LAK + Boltzmann transport with a constant mean free path predicts that tetragonal Pd₅GaAs (space group P4/mmm) (relaxed using the r2SCAN functional) (remark: the same calculation in r2SCAN missed its lab check) has an ordinary weak-field Hall coefficient at 295 K (negative if electron-like) (field along a) of 3.91 ×10⁻¹⁰ m³/C, an ordinary weak-field Hall coefficient at 295 K (negative if electron-like) (field along c) of 1.46 ×10⁻¹⁰ m³/C and an ordinary weak-field Hall coefficient at 295 K (negative if electron-like) (averaged over directions) of 3.09 ×10⁻¹⁰ m³/C.

PBEsol + Boltzmann transport with electron-phonon scattering predicts that B2 RuGa (space group Pm3̄m) (remark: the same calculation in r2SCAN missed its lab check on Hall coefficients for a constant mean free path) has an ordinary weak-field Hall coefficient at 295 K (negative if electron-like) of 1.49 ×10⁻¹⁰ m³/C and a phonon-limited Hall mobility at 295 K of 14 cm²/(V s).

HSE06 + Boltzmann transport with a constant relaxation time gives antiperovskite La₃InC (relaxed using the r2SCAN functional) (remark: the same calculation in r2SCAN missed its lab check on Hall coefficients for a constant mean free path) an ordinary weak-field Hall coefficient at 295 K (negative if electron-like) of 16.7 ×10⁻¹⁰ m³/C.

HSE06 + Boltzmann transport with a constant relaxation time predicts that trigonal Pt₂In₃ (space group P3̄m1) (relaxed using the r2SCAN functional) (remark: the same calculation in r2SCAN missed its lab check on Hall coefficients for a constant mean free path) has an ordinary weak-field Hall coefficient at 295 K (negative if electron-like) (field along a) of 4.61 ×10⁻¹⁰ m³/C, an ordinary weak-field Hall coefficient at 295 K (negative if electron-like) (field along c) of 5.27 ×10⁻¹⁰ m³/C and an ordinary weak-field Hall coefficient at 295 K (negative if electron-like) (averaged over directions) of 4.83 ×10⁻¹⁰ m³/C.